Simulation summary

## trigonal NiMg2K3F9 (P-3m1, no. 164)
HSE results
calculated band gap: 6.6 eV

## monoclinic AlGa2Ir2FeZr3 (Cm, no. 8)
r²SCAN results
calculated band gap: 0.0 eV

## tetragonal Fe5Ti3 (P4/mmm, no. 123)
r²SCAN results
calculated band gap: 0.0 eV

## monoclinic Ag3BaSb2 (C2/m, no. 12)
HSE results
calculated band gap: 0.0 eV

## monoclinic MoLiO2 (C2/m, no. 12)
HSE results
calculated band gap: 2.9 eV

## BaSr2TiO5 (Immm)
HSE results
calculated band gap: 4.3 eV

## trigonal InAgAs2Se6 (P-31c, no. 163)
r²SCAN+rVV10 results
calculated band gap: 0.7 eV

## monoclinic IrBiCa2O6 (P21/c, no. 14)
HSE results
calculated band gap: 0.4 eV

## hexagonal AuY3C2 (P63/mmc, no. 194)
HSE results
calculated band gap: 0.1 eV

## K2Li2SiO4 (P-1)
HSE results
calculated band gap: 5.9 eV

## orthorhombic AlCo3 (Pmmn, no. 59)
HSE results
calculated band gap: 0.0 eV

## orthorhombic InCdBiS4 (Imma, no. 74)
HSE results
calculated band gap: 1.4 eV